DFT results

[CCSD(T)//PBE0-D3(BJ)] gas-phase reaction ZnMe(StBu) → ZnMe(SH) + Me2C=CH2 (remark: not checked against measurements): enthalpy of activation, ΔH‡, at T = 298 K for one step = 243.4 kJ/mol
[HISS] interstitial O2 in a-InGaZnO4 (cooling rate 270 K/ps), at a site beside a void where it rests at charge 0 as a triplet O2 molecule, with O bonded to no metal, and O bonded to no metal (remark: a learned potential made the glass; not checked against measurements, and a related check on crystals missed; one site in one model; includes a lasting rearrangement of the glass): U_eff = 0.38 eV
[r2SCAN-D4//ωB97X-D3(BJ)] gas-phase EI fragmentation pathway BBr2 + e⁻ → BBr + Br⁺ + 2e⁻ (remark: not checked against measurements): Eth (thermochemical, 0 K) = 15.04 eV
[r²SCAN] amorphous phase of In-Ga-Zn-O with 1:1:4 cation stoichiometry, Zn atom (with a share of the trapped electrons; neighbours O at 1.92 and 1.99 Å; nearest metal In at 2.63 Å; 1.77 Å from the defect) at an O vacancy holding one H (charge -1; as H on metal; the missing O was bonded to 1 In and 3 Zn; nearest metals Zn at 1.6 Å, Zn at 1.8 Å, In at 2.0 Å, Zn at 2.1 Å and Zn at 3.5 Å) (remark: a learned potential made the glass; it may ionize in a larger cell; metals trap two of the electrons, and in HSE06 such forms are almost never as stable as charge +1): Δns in the atomic sphere relative to the same atom without the defect = 0.14
[RPBE//rev-vdW-DF2] the reaction Co(CO)2* → Co(CO)* + CO* on Co/Si-terminated CoSi2(110) (remark: this method puts whole depositions too far uphill): ΔrE for separately adsorbed species = -1.32 eV
[LDA on r2SCAN+rVV10 geometries] freestanding ZrO2 thin film with (111) surfaces and 5 cation layers derived from the cubic P-43m structure, with 4 H2O taken up on each face per 45 Å² cell (remark: not checked against measurements; the film left that phase as it relaxed, and what it became depends on the search): surface excess energy per unit area relative to the parent crystal and gaseous H2O at 0 K, averaged over both sides = -0.685 J/m², energy above the monoclinic bulk (space group P21/c), with H2O referenced to the free molecule at 0 K = -128.0 meV per cation
[r2SCAN+rVV10] single Cu atom adsorbed on a pseudomorphic Pd single layer on Cu(111) (remark: this method missed its lab check on metal adatoms; the adatom is metastable, as it's lower once it enters or rearranges the surface; the adatom is partly embedded, or the surface buckles under it; the added element's arrangement is assumed): adatom adsorption energy, E_ads = E(slab+atom) − E(slab) − E(atom) = -3.236 eV
[HISS + transition-state theory with r2SCAN prefactors] oxygen vacancy (V_O) in amorphous indium gallium zinc oxide with In:Ga:Zn = 1:2:1, 171-atom sample no. 4 (remark: a learned potential made the glass; not checked against measurements; corrected for the glass's own relaxation): log10 of the effective defect diffusivity in cm²/s at 100 °C, Fermi level at the conduction band minimum, including trapping at charge 0 = -27.7, log10 of the effective defect diffusivity in cm²/s at 200 °C, Fermi level at the conduction band minimum, including trapping at charge 0 = -22.2, log10 of the effective defect diffusivity in cm²/s at 300 °C, Fermi level at the conduction band minimum, including trapping at charge 0 = -18.6, log10 of the effective defect diffusivity in cm²/s at 400 °C, Fermi level at the conduction band minimum, including trapping at charge 0 = -16.1
[DD-PBE0] H_O (one H on an O site) in amorphous In-Ga-Zn oxide with In:Ga:Zn = 3:1:1 (remark: a learned potential made the glass; not checked against measurements): std. dev. of ΔEr per H over sites, vacancy filled from H2 gas, charge 0 when empty and +1 when filled, Fermi level at the conduction band minimum = 0.43 eV, std. dev. of ΔEr per H over sites, vacancy filled from H2 gas, charge +2 when empty and +1 when filled, Fermi level at the conduction band minimum = 0.43 eV
[B2GP-PLYP-D3(BJ)//ωB97X-D3(BJ)] gas-phase dissociative ionization e⁻ + B(NHMe)3 → B(NHMe)2⁺ + NHMe + 2 e⁻ (remark: not checked against measurements): Eth (thermochemical, 0 K) = 10.31 eV
[harmonic transition-state theory on r2SCAN+rVV10//rev-vdW-DF2] the reaction SiI3* → SiI2* + I* on Si-terminated C49-TiSi2(021) (axes a < c < b) (remark: the same calculation in rev-vdW-DF2 missed its lab check on barriers; an adsorbate has partly split; the surface itself rearranges; DFT didn't follow the whole path; the saddle is mainly another motion than the bond's breaking): log10(k_rev/s⁻¹) at 300 °C, per site at unit coverages = 4.2
[transition-state theory on HSE06-D3(BJ)//r2SCAN+rVV10] amorphous Si3N4 surface with 4.3 NH2 nm⁻² and 4.3 NH nm⁻², reaction RuO4 → RuO4* (in which the surface's Si-N bond parts) at a full inhibitor layer of butanoic acid (bound by nPrCOOH + NH2* → C4H7O2* + NH3; 4.3 per nm²), less one molecule per cell,, 1.16 nm² cell, gas at 10 Pa (remark: not checked against measurements; from a constrained structure, not a true saddle; its edge-sharing tetrahedra may be unusually reactive; its electronic state is in doubt; one patch of a glass that a learned potential made; other bonds change too; the slab has a lower form; with estimated vibrations): log10 of the rate constant from the adsorbed state in s⁻¹ at 250 °C = -20.8
[RPBE] the fcc Al(111) / MnP-type NiSi(010) junction, listed from the bottom up, matched at 4:1 surface cells, strained by up to 2.2%, each crystal's close-packed rows turned from the last one's by 14° (remark: the same calculation in r2SCAN missed its lab check; an idealized interface): work of adhesion between the lower Al and the upper NiSi = 2.10 J/m²
[RPBE//r2SCAN+rVV10] Si(110) surface with H termination, reaction SiHCl(g) + H* → SiH2Cl* (insertion in a surface bond) at a surface Si atom, 1.25 nm² cell (remark: not checked against measurements): E_ads of the unreacted molecule (negative = bound) = -0.19 eV, reaction energy relative to the separated reactants = -1.70 eV
[RPBE-D3//r2SCAN+rVV10] SF6/AlN(0001) with NH2 and NH3 on the top-layer Al atoms in a 3:1 ratio, coverage 1.00 per nm², intact (remark: not checked against measurements; the slab has an unscreened polarization field): adsorption energy, defined as E(adsorbate/surface) − E(surface) − E(free adsorbate) = -0.20 eV
[HSE06] substitutional N at the O site in amorphous In2O3, at an O site originally bonded to In at 2.12 Å, In at 2.12 Å, In at 2.18 Å, In at 2.25 Å (remark: a learned potential made the glass; not checked against measurements, and a related check on crystals missed; one site in one model): transition level ε(+/−) measured from the VBM = 1.40 eV
[harmonic transition-state theory on optB88-vdW//rev-vdW-DF2] reaction Ru(acac)2(CO)2* → Ru(CH3C(O)CC(CH3)O)(acac)(CO)2* + H* on Al-terminated RuAl(100), acac: acetylacetonate (remark: the same calculation in rev-vdW-DF2 missed its lab check on barriers): lg(k_fwd/s⁻¹) at 200 °C = 5.4, lg(k_fwd/s⁻¹) at 300 °C = 6.8, lg(k_fwd/s⁻¹) at 400 °C = 7.8, common logarithm of the reaction probability per molecule striking the surface from the gas at 300 °C = 0.0
[RPBE on rescaled r2SCAN geometries] Al (aluminum) (Fm-3m, No. 225), substitutional-interstitial Ru-O pair (Ru on the Al site), 108-site supercell (remark: not checked against measurements; takes r2SCAN's k-mesh correction, which is too large for this functional; may not be converged with the k-mesh; only an order of magnitude, with no vibrational entropy): log10 of the equilibrium association constant K = [XY]/([X][Y]) in dilute solution at 100 °C (pair and free-solute concentrations per host atom) = 2.1, log10 of the equilibrium association constant K = [XY]/([X][Y]) in dilute solution at 400 °C (pair and free-solute concentrations per host atom) = 1.8
[rev-vdW-DF2] adlayer of Cp on Ni/Si-terminated NiSi(010) (axes b < a < c), 1.73 nm² cell: eΦ at an adsorbate coverage of 4.0 per nm² = 3.91 eV, mean net charge per adsorbate from Bader analysis, coverage 4.0 per nm² = -1.10 e
[harmonic transition-state theory on rev-vdW-DF2] elementary step Mo(NH2)Cl5* → Mo(NH2)Cl4* + Cl* on β-Mo2N(001) (Mo/N termination) (remark: this method missed its lab check on barriers): lg(k_fwd/s⁻¹) at 200 °C = 10.7, lg(k_fwd/s⁻¹) at 300 °C = 11.2, lg(k_fwd/s⁻¹) at 400 °C = 11.5, log10(k_rev/s⁻¹) at 300 °C, per site at unit coverages = -15.5
[r2SCAN on r2SCAN+rVV10 geometries] amorphous Si36O75H6 cell representing SiO2 with one OH per six silicon atoms, one N2 molecule, at one cell's lowest site, centred 3.23 Å from the nearest atom of the undisturbed glass, closest contact N to O 3.16 Å (remark: not checked against measurements; the glass is a bond-switching model): E_sol (vs. free gas, < 0 if bound) = -0.10 eV
[r2SCAN-D4//ωB97X-D3(BJ)] gas-phase dissociative electron attachment e⁻ + Ru(MeCp) → Ru⁻ + MeCp (remark: not checked against measurements; an atom's spin-orbit lowering may be too small): Eth (thermochemical, 0 K) = 2.23 eV
[r2SCAN+rVV10] 1T-HfS2 (P-3m1), interstitial Ta (remark: a lower state may be missing; the spin is unsure): number of singly occupied orbitals in the +5 charge state = 0.0, number of singly occupied orbitals in the +4 charge state = 1, number of singly occupied orbitals in the +2 charge state = 1, number of singly occupied orbitals in the +1 charge state = 2, number of singly occupied orbitals in the 0 charge state = 1, μ_Ta in the PAW sphere at defect charge state q = +4 = 0.40 μ_B
[PBEsol on r2SCAN geometries] single interstitial Ru atom in a-Zr2Al2O7, charge 0, mean over cells' lowest sites (remark: not checked against measurements; a learned potential made the glass): insertion energy relative to bulk Ru = 3.10 eV, solution energy relative to a free Ru atom = -4.67 eV
[r2SCAN-D4//ωB97X-D3(BJ)] gaseous Ir(MeCp)(cod), name: (1,5-cyclooctadiene)(methylcyclopentadienyl)iridium (remark: not checked against measurements): vertical ionization potential = 6.88 eV, first adiabatic ionization energy = 6.49 eV
[transition-state theory with Eckart tunneling on ωB97M-V//ωB97X-D3(BJ)] the gas-phase protolysis Rh(C2H4)2Cp + HCOOH → Rh(C2H4)2(HCOO) + CpH (remark: this method missed its lab check on rates; part of the path wasn't followed, so the barrier may be higher): base-10 logarithm of the limiting high-pressure rate constant k∞ in cm³ molecule⁻¹ s⁻¹ at 100 °C = -30.9, base-10 logarithm of the limiting high-pressure rate constant k∞ in cm³ molecule⁻¹ s⁻¹ at 200 °C = -27.7, base-10 logarithm of the limiting high-pressure rate constant k∞ in cm³ molecule⁻¹ s⁻¹ at 300 °C = -25.5, base-10 logarithm of the limiting high-pressure rate constant k∞ in cm³ molecule⁻¹ s⁻¹ at 400 °C = -24.0
[r2SCAN on HSE06 geometries] HfZrO4 (HZO) (Pc, No. 7), missing zirconium atom, polar orthorhombic phase, Hf and Zr in alternate (001) planes, charge -3, spin 1/2, about C1 symmetry, nucleus: O with 2 Hf at 2.16 to 2.28 Å, 2 Zr at 2.17 to 2.28 Å and 1 O at 2.20 Å, 2.2 Å from the atom with the most spin (remark: this charge is never the stable one): ¹⁷O nuclear quadrupole coupling e²Qq/h = -2.58 MHz, integrated spin magnetization in the atom's Voronoi volume = 0.184 electrons
[PBE0-D3(BJ)/SMD//B3LYP-D4 with 12 explicit outer waters] the aqueous equilibrium [Sr(H2O)9]²⁺ + NO3⁻ ⇌ [Sr(NO3)(H2O)8]⁺ + H2O, ligand, in any protonation state: nitrate (remark: the same calculation in ωB97M-V/SMD missed its lab check; the method's mean absolute error on like measurements is 2.2 log units): log10 K_assoc at T = 25 °C = 1.6
[rev-vdW-DF2] reaction MoHCp(CO)3(g) + 5/2 HCHO(g) → Mo(s) + 5/2 C2H2(g) + 11/2 CO(g) + 3 H2(g) (remark: this method missed its lab check, putting depositions too far uphill): reaction energy from total electronic energies = 9.17 eV, ΔG_rxn (200 °C, each gas at 1 bar) = 3.21 eV, ΔG_rxn (300 °C, each gas at 1 bar) = 2.14 eV, ΔG_rxn (400 °C, each gas at 1 bar) = 1.06 eV
[transition-state theory on rev-vdW-DF2//r2SCAN+rVV10] bare ruthenium(0001), reaction [C2F3O2]* + HfCp(NMe2)3 → NMe2* + [C2F3O2]Hf(C5H5)(NMe2)2* (HfCp(NMe2)3 = (cyclopentadienyl)tris(dimethylamido)hafnium) at a full inhibitor layer of CF3COOH (bound by CF3COOH → C2O2F3* + ½ H2; 6.3 per nm²), less one molecule per cell,, 1.57 nm² cell, gas at 10 Pa (remark: not checked against measurements; from a constrained structure, not a true saddle; the adsorbed precursor is ionized, so this holds only at about one per cell; with estimated vibrations): log10 of the rate constant from the adsorbed state in s⁻¹ at 250 °C = -39.6
[RPBE//rev-vdW-DF2] the reaction CH2CHCH* → CHCHCH* + H* on Si-terminated tetragonal WSi2(112): activation energy from the adsorbed reactant = 1.53 eV
[B3LYP-D4/C-PCM with no outer waters] aqueous species Pd(C2H7NO)(H2O)2²⁺, square planar, singlet, ligand bound by 1 alcohol OH and 1 amine N, protonated at coordinated alcohol O; ligand, in any protonation state: ethanolamine: harmonic frequency of the highest-energy normal mode = 3779 cm-1